DFT results

According to GGA-PBEsol, the Σ5 (310) symmetric tilt grain boundary about the [001] axis in L12 Al3Sc, with Zn substituting for Sc (number of solute atoms per unit GB area = 0.95 nm⁻²) (remark: not checked against measurements) has a segregation energy at the most favorable site relative to the corresponding bulk Al3Sc site, negative if segregating of -0.95 eV.